DFT results

Within r2SCAN+rVV10, the reaction Al-O + HF → Al-F + H-O of one molecule with one Al-O bond in non-crystalline Zr2Al2O7 (at one 1.74 Å bond picked for a low transition state, with the attacked Al bonded to 4 O, and the leaving O to 2 Al and 1 Zr at angles of 115° and 129° to the bond, in the product) (remark: a learned potential made the glass; other bonds change too; the molecule splits at another bond first; the attacked bond doesn't fully break) is found to have a distance between the attacked Al and the leaving O of 1.89 angstrom, an Al(attacked)–F(molecule) distance of 1.80 angstrom, a distance of the transferred hydrogen atom from the molecule's fluorine atom of 2.26 angstrom and a distance between the leaving O and the transferred H of 1.00 angstrom.